DFT results

PBEsol ΔSCF on r²SCAN+rVV10 geometries gives a Si atom (in ClH2Si; bonded to 2 H and Cl, and to Ge of the surface) of reacted SiH2Cl2 (split into ClH2Si (on Ge) and Cl (on Si)) on uncovered (100) face of Si0.5Ge0.5, reconstructed into asymmetric dimers with primitive (2×2) periodicity (θ = 0.82 nm⁻²) (remark: its lab check passed, but had no case like this; one random arrangement of the alloy; other products may be lower) a core-level Si 2p3/2 binding energy (from the vacuum level of the adsorbate-free surface, calibrated to one measured line) of 105.83 eV and a core-level Si 2p3/2 binding-energy shift (relative to the substrate's own line) of 1.54 eV. harmonic transition-state theory on rev-vdW-DF2 predicts that the reaction HfCp2(NH)Cl* → HfCp2(NH)* + Cl* on Hf/N-terminated HfN(100) (remark: this method missed its lab check on barriers) has a log10 of the forward rate constant in s⁻¹ (200 °C) of 11.1, a log10 of the forward rate constant in s⁻¹ (300 °C) of 11.3 and a log10 of the forward rate constant in s⁻¹ (400 °C) of 11.5.